First-principles data

At the RPBE ΔSCF on r²SCAN+rVV10 geometries level, a surface Co atom (bonded to 9 Co, and to Si and I of the adsorbate; 0.1 Å above the adsorbate-free surface's top heavy atom; one of 2 alike) beside reacted SiI4 (split into Si (on Co) and 4 × I (on Co)) on clean Co(0001) surface (surface coverage 1.19 nm⁻²) (remark: its lab check passed, but had no case like this; other products may be lower; about the mean of a spin-split line) shows an EB(Co 2p3/2) − EB(substrate Co 2p3/2) of -0.16 eV.